Crystal  Space group  Case  Functional  Remark  Result
pristine α-Al2O3(0001)  -  surface Al atom (bonded to 3 O, and to F of the adsorbate; 0.5 Å above the adsorbate-free surface's top heavy atom) beside reacted HF (split into F (on Al) and H (on O)), areal coverage of 0.73 per square nanometer  r2SCAN on r2SCAN+rVV10 geometries  other products may be lower  ground-state partial charge on Al from Bader analysis 2.50 e; Bader charge on Al in the core-hole state, including the charge of the hole 3.01 e
bare RuAl(110)  -  surface Al atom (bonded to 6 Ru and Al, and to N of the adsorbate; level with the adsorbate-free surface's top heavy atom) beside reacted NF3 (split into N (on Al and Ru) and 3 × F (on Al and Ru)), coverage 1.00 per nm²  r2SCAN on r2SCAN+rVV10 geometries  other products may be lower  ground-state partial charge on Al from Bader analysis 1.86 e; Bader charge on Al in the core-hole state, including the charge of the hole 0.70 e
wurtzite aluminium nitride  P6_3mc, No. 186  point defect Si_Al, charge -1, atom: Al with 4 N at 1.90 to 2.00 Å and 1 Si at 2.45 Å, 2.5 Å from the defect  r2SCAN meta-GGA  -  ground-state q_Bader(Al) 2.38 e; Al Bader charge variation ΔQ with respect to the perfect lattice -0.02 e
Al atom inserted into amorphous ZrO2  -  charge state +3, ground-state site in each structural model, averaged over models  r2SCAN meta-GGA  a learned potential made the glass  atoms-in-molecules (AIM) charge on Al 2.58 e; total magnetisation 0 μB
Al atom inserted into amorphous Al2SiO5  -  charge q = 0, average of all cells  r2SCAN meta-GGA  a learned potential made the glass  Bader charge of Al at the transition state of migration 1.79 e; M_tot (migration transition state) 1 μB; closest-atom distance from Al in the transition-state configuration for migration 1.81 Å; saddle-point strain energy of the amorphous network during migration 7.37 eV
TiN  Fm-3m  Al on N's site  r2SCAN meta-GGA  -  partial charge on aluminum from Bader analysis -0.16 e; Al magnetic moment 0.0 μB; trace of the relaxation volume tensor 13.0 Å³; shortest Al-Ti interatomic distance 2.30 Å
pristine NiAl(110)  -  surface Al atom (bonded to 6 Ni and 2 Al, and to O of the adsorbate; 0.2 Å above the adsorbate-free surface's top heavy atom) beside intact adsorbed Si(OEt)4, areal coverage of 1.08 per square nanometer  r2SCAN on r2SCAN+rVV10 geometries  partly dissociated, with a bond stretched by over 18%  ground-state partial charge on Al from Bader analysis 1.84 e; Bader charge on Al in the core-hole state, including the charge of the hole 0.53 e
α-quartz silicon(IV) oxide  P3_221, No. 154  nearest-neighbor Al_Si–S_O pair, charge -1, atom: Al with 3 O at 1.71 to 1.73 Å and 1 S at 2.21 Å, part of the defect  r2SCAN meta-GGA  -  ground-state q_Bader(Al) 2.46 e
Mo  Im-3m  Al on Mo's site, 108-site supercell  r2SCAN meta-GGA  -  partial charge on aluminum from Bader analysis 1.05 e; shortest Al-Mo interatomic distance 2.76 Å; off-center displacement of Al 0.00 Å; coordination number of Al 8; trace of the relaxation volume tensor -1.1 Å³; mean diagonal elastic dipole component (P11 + P22 + P33)/3 -1.8 eV
Al atom inserted into amorphous Si4O5N2  -  charge state +1, ground-state site in each structural model, averaged over models  r2SCAN meta-GGA  a learned potential made the glass  atoms-in-molecules (AIM) charge on Al 2.57 e; total magnetisation 0 μB